First-principles data

## GaRhLi$_2$ (space group F$\bar{4}$3m), +3% biaxial strain in the (001) plane, other dimensions held
DFT (LDA) results
mean density of states in a window of roughly ±0.2 eV centred on E$_F$: 0.344 states/eV per atom
mean Fermi speed: 7.434 10⁵ m/s

## TiHfSi$_4$ (space group Amm2), -0.75% uniaxial strain along [100]
revPBE results
mean density of states in a window of roughly ±0.2 eV centred on E$_F$: 0.245 states/eV per atom
energy relative to the unstrained structure: 0.687 meV atom⁻¹
axial stress under uniaxial loading (tensile positive): -1.755 GPa

## Ni$_6$CoMn (space group P4/mmm)
WC results
mean density of states in a window of roughly ±0.2 eV centred on E$_F$: 1.186 states/eV per atom
spin polarization P close to the Fermi level: -62.33 %
maximum atom-resolved spin moment: 3.296 Bohr magnetons

## NiCoSe$_2$ (space group P$\bar{3}$m1)
DFT-r2SCAN results
mean density of states in a window of roughly ±0.2 eV centred on E$_F$: 0.779 states/eV per atom
mean Fermi speed: 3.409 10⁵ m/s

## VHfS$_4$, 2D sheet, +0.8% uniaxial strain in its plane, at right angles to a shortest lattice vector
DFT-PBE results
mean density of states in a window of roughly ±0.2 eV centred on E$_F$: 0.486 states/eV per atom
spin polarization P close to the Fermi level: 95.86 %
maximum atom-resolved spin moment: 1.038 Bohr magnetons
energy relative to the unstrained structure: 0.397 meV atom⁻¹
uniaxial stress as force per unit width (positive for tension): 0.561 N/m

## InBN$_2$ (space group P$\bar{6}$m2)
DFT (LDA) results
mean density of states in a window of roughly ±0.2 eV centred on E$_F$: 0.105 states/eV per atom

## TiWO$_4$ (space group I$\bar{4}$m2), +1.5% biaxial strain in the (001) plane
DFT-PBE results
mean density of states in a window of roughly ±0.2 eV centred on E$_F$: 0.398 states/eV per atom
energy relative to the unstrained structure: 9.715 meV atom⁻¹
average in-plane normal stress (+ tensile, − compressive): 8.861 GPa

## In$_2$CuCoLi$_4$ (space group R3m), +0.75% biaxial strain in the (11-20) plane
DFT-PBEsol results
mean density of states in a window of roughly ±0.2 eV centred on E$_F$: 0.530 states/eV per atom
spin polarization P close to the Fermi level: -15.97 %
maximum atom-resolved spin moment: 0.305 Bohr magnetons
energy relative to the unstrained structure: 0.616 meV atom⁻¹
average in-plane normal stress (+ tensile, − compressive): 0.903 GPa

## BiSnCuAu (space group P3m1)
DFT-PBE results
mean density of states in a window of roughly ±0.2 eV centred on E$_F$: 0.451 states/eV per atom
isotropically averaged Drude plasma energy: 7.234 eV
intraband plasma energy for polarisation parallel to the basal plane: 7.665 eV
bare c-axis plasma frequency ω$_p$,c: 6.284 eV
ρ$_{0λ}$ averaged over transport directions: 10.23 10⁻¹⁶ Ω m²
in-plane ρ$_0$ × λ (⊥ c): 9.252 10⁻¹⁶ Ω m²

## WP (space group P6$_3$mc)
RPBE results
mean density of states in a window of roughly ±0.2 eV centred on E$_F$: 0.677 states/eV per atom

## TiAlGeN (space group P$\bar{6}$m2), -3% biaxial strain in the (0001) plane, other dimensions held
rev-vdW-DF2 results
remark: doubtful: the k-mesh, or the interpolation on it, may be too coarse
mean density of states in a window of roughly ±0.2 eV centred on E$_F$: 0.327 states/eV per atom

## ZnAgZrC$_2$ (space group I$\bar{4}$m2), -2.4% biaxial strain in the (001) plane, other dimensions held
DFT-PBE results
mean density of states in a window of roughly ±0.2 eV centred on E$_F$: 0.433 states/eV per atom
energy relative to the unstrained structure: 16.63 meV atom⁻¹
average in-plane normal stress (+ tensile, − compressive): -6.114 GPa

## Al$_2$NiTa (space group I4/mmm)
DFT-PBEsol results
mean density of states in a window of roughly ±0.2 eV centred on E$_F$: 0.874 states/eV per atom
mean Fermi speed: 2.561 10⁵ m/s

## Ti$_2$CN (space group P4/mmm)
WC results
mean density of states in a window of roughly ±0.2 eV centred on E$_F$: 0.319 states/eV per atom
mean Fermi speed: 5.932 10⁵ m/s

## B2 MoW
DFT (LDA) results
mean density of states in a window of roughly ±0.2 eV centred on E$_F$: 0.533 states/eV per atom
energy relative to the Cmmm phase: -8.02 meV atom⁻¹

## NaCl-type TmN
DFT (LDA) results
remark: not the ground state
mean density of states in a window of roughly ±0.2 eV centred on E$_F$: 2.163 states/eV per atom
mean Fermi speed: 1.078 10⁵ m/s
spin polarization P close to the Fermi level: -96.80 %
maximum atom-resolved spin moment: 1.778 Bohr magnetons